Computed values

| compound | space group | functional | result |
|---|---|---|---|
| cubic NaLaV2O6 | Fm-3m | r²SCAN | crystal density 5.46 g cm⁻³; energy relative to the most stable decomposition products 37 meV/atom; cohesive energy per atom 6.04 eV per atom; DOS(E_F) 0.22 per eV per atom |
| HfSbSiSe6 | P-1 | r²SCAN+rVV10 | crystal density 5.50 g cm⁻³; energy relative to the most stable decomposition products 63 meV/atom; cohesive energy per atom 4.09 eV per atom |
| orthorhombic Ge3S5 | Cmcm | r²SCAN+rVV10 | crystal density 3.12 g cm⁻³; energy relative to the most stable decomposition products 40 meV/atom; cohesive energy per atom 3.78 eV per atom |
| hexagonal Nb4Mo9N14 | P6_3/m | r²SCAN | crystal density 8.35 g cm⁻³; energy relative to the most stable decomposition products 39 meV/atom; cohesive energy per atom 6.07 eV per atom; DOS(E_F) 0.17 per eV per atom |
| monoclinic La2Co2S5 | P2_1/c | r²SCAN+rVV10 | crystal density 5.06 g cm⁻³; energy relative to the most stable decomposition products 61 meV/atom; cohesive energy per atom 5.33 eV per atom; DOS(E_F) 0.14 per eV per atom |
| Cs8AuTl5In6 | R-3c | r²SCAN+rVV10 | crystal density 5.71 g cm⁻³; cohesive energy per atom 2.14 eV per atom |
| triclinic YZnGaO4 | P1 | r²SCAN | crystal density 5.56 g cm⁻³; energy relative to the most stable decomposition products 38 meV/atom; cohesive energy per atom 5.42 eV per atom |
| trigonal MgInN | P-3m1 | r²SCAN | crystal density 5.05 g cm⁻³; energy relative to the most stable decomposition products 138 meV/atom; cohesive energy per atom 3.36 eV per atom; DOS(E_F) 0.16 per eV per atom |
| triclinic Mg3Ga2O4 | P1 | r²SCAN | crystal density 3.42 g cm⁻³; energy relative to the most stable decomposition products 443 meV/atom; cohesive energy per atom 4.40 eV per atom |
| hexagonal NbCoB | P-62m | r²SCAN | crystal density 8.19 g cm⁻³; energy relative to the most stable decomposition products 9 meV/atom; cohesive energy per atom 6.34 eV per atom; DOS(E_F) 0.34 per eV per atom |
| tetragonal Li22PdTe12 | P-4m2 | r²SCAN | crystal density 3.64 g cm⁻³; energy relative to the most stable decomposition products 38 meV/atom; cohesive energy per atom 3.00 eV per atom; DOS(E_F) 0.08 per eV per atom |
| NiCoSe4 | Pnma | r²SCAN | crystal density 6.45 g cm⁻³; energy relative to the most stable decomposition products 37 meV/atom; cohesive energy per atom 3.54 eV per atom; DOS(E_F) 0.27 per eV per atom |
| orthorhombic Cs3Tl2Sn4 | Immm | r²SCAN | crystal density 5.48 g cm⁻³; energy relative to the most stable decomposition products 46 meV/atom; cohesive energy per atom 2.37 eV per atom |
| rhombohedral LiSn2As2 | R-3m | rev-vdW-DF2 | crystal density 5.48 g cm⁻³; energy relative to the most stable decomposition products -5 meV/atom; DOS(E_F) 0.26 per eV per atom |
| BiScTe3 | Fddd | r²SCAN+rVV10 | crystal density 6.26 g cm⁻³; energy relative to the most stable decomposition products 39 meV/atom; cohesive energy per atom 3.67 eV per atom |
| monoclinic MgMo2Se7 | P2_1 | r²SCAN+rVV10 | crystal density 5.46 g cm⁻³; energy relative to the most stable decomposition products 53 meV/atom |